Computed values

compound, system, method, remark, net spin magnetization summed over all K sites [electrons], net spin magnetization summed over all O sites [electrons], net spin magnetization summed over all Si sites [electrons]
alpha-quartz silica, "K in an interstitial position (K_i), charge 0, spin 1/2, about C1 symmetry", r2SCAN on HSE06 geometries, this charge is never the stable one, 0.00, 0.41, 0.59